r²SCAN gives Li4Ca3Ge2N6 [C2/m] a shear modulus of 67 GPa and a Young's modulus of 164 GPa. r²SCAN+rVV10 predicts that Ni2N [P4/mmm] has a shear modulus of 87 GPa and a Young's modulus of 235 GPa. r²SCAN gives Sc₄PSe₃ [Cmmm, #65] a shear modulus of 55 GPa and a Young's modulus of 136 GPa. r²SCAN predicts that Nb₂CuSi₂ [Immm, #71] has a shear modulus of 111 GPa and a Young's modulus of 281 GPa. r²SCAN predicts that NiZnAl4 [I4/mcm] has a shear modulus of 47 GPa and a Young's modulus of 123 GPa. r²SCAN predicts that HgGa₂Se₃ [Pmma, #51] has a shear modulus of 13 GPa and a Young's modulus of 37 GPa. r²SCAN gives Mg₄Te₃Se [P-4m2, #115] a shear modulus of 14 GPa and a Young's modulus of 39 GPa. r²SCAN gives Ag₂AsSe₃ [P-1, #2] a shear modulus of 9 GPa and a Young's modulus of 25 GPa.